DFT results

When PbNbO3 [Pm-3m, no. 221] is calculated with r2SCAN+rVV10, the density of states within about 0.2 eV of the Fermi energy is 0.395 states/eV per atom. When HfZrMn4 [F-43m, no. 216] (spins up-up-down-down) is calculated with v2-sregTM, the density of states within about 0.2 eV of the Fermi energy is 0.965 states/eV per atom. We ran HSE06 on Au8Li [I4/mmm] (on the lattice of Pt8Li) and found that its density of states within about 0.2 eV of the Fermi energy is 0.201 states/eV per atom. We ran r2SCAN on Mn3Co3Ni2 [Immm, no. 71] and found that its density of states within about 0.2 eV of the Fermi energy is 0.804 states/eV per atom, its spin polarisation in the vicinity of the Fermi level is -33.59 % and its highest spin moment of any atom is 3.436 μ_B. We ran PBEsol on Ti5Te4 [I4/m, no. 87] (-3% uniaxial strain along [110]) and found that its density of states within about 0.2 eV of the Fermi energy is 0.714 states/eV per atom, its ΔE vs. the undeformed cell is 7.331 meV atom⁻¹ and its uniaxial stress (+ tensile, − compressive) is -3.760 GPa. We ran PBEsol on Sc3Au2Zn2In2 [Cm, no. 8] (on the lattice of Sc3Au2Al2Zn2) and found that its density of states within about 0.2 eV of the Fermi energy is 0.576 states/eV per atom, its Hill-averaged shear modulus G_H is 54.84 GPa, its E_Hill is 144.3 GPa, its Poisson's ratio from the Hill-averaged bulk and shear moduli is 0.315, its longitudinal wave speed c_L in a polycrystal is 4.663 km/s and its shear sound speed (polycrystalline) is 2.421 km/s. When Zn8Si [I4/mmm] is calculated with r2SCAN (remark: doubtful: the k-mesh, or the interpolation on it, may be too coarse), the density of states within about 0.2 eV of the Fermi energy is 0.260 states/eV per atom. We ran LDA on ZrAu3 [Pmmn] (+3% biaxial strain in the (010) plane, other dimensions held) and found that its density of states within about 0.2 eV of the Fermi energy is 0.556 states/eV per atom. When NbMnGa [I4mm, no. 107] (on the lattice of VMnGa) is calculated with WC, the density of states within about 0.2 eV of the Fermi energy is 0.967 states/eV per atom and the mean carrier speed at the Fermi energy is 2.185 10⁵ m/s. We ran PBEsol on Ru3PtAl4 [R-3m, no. 166] and found that its density of states within about 0.2 eV of the Fermi energy is 0.397 states/eV per atom. When In2Te5 [C2/m, no. 12] is calculated with HSE06, the density of states within about 0.2 eV of the Fermi energy is 0.345 states/eV per atom. When Hf2Ti2IrCu [P4/mmm, no. 123] (-1.2% biaxial strain in the (001) plane) is calculated with TM, the density of states within about 0.2 eV of the Fermi energy is 0.472 states/eV per atom. When Y5P4Sb [R-3m, no. 166] (-3% biaxial strain in the (10-10) plane) is calculated with PBEsol, the density of states within about 0.2 eV of the Fermi energy is 0.170 states/eV per atom, the ΔE vs. the undeformed cell is 22.46 meV atom⁻¹ and the half-trace of the in-plane stress tensor (compression negative) is -5.229 GPa. When CaAu5Si2 [Immm] (-1% uniaxial strain along [010]) is calculated with LDA, the density of states within about 0.2 eV of the Fermi energy is 0.314 states/eV per atom. We ran SOGGA11 on Ti5Sn [Cmmm, no. 65] (remark: doubtful: the average over energy may be far from the value at the Fermi level itself, and can even change the other way) and found that its density of states within about 0.2 eV of the Fermi energy is 1.286 states/eV per atom. We ran LDA on CaCo2Sn2 [I4/mmm, no. 139] and found that its density of states within about 0.2 eV of the Fermi energy is 0.659 states/eV per atom.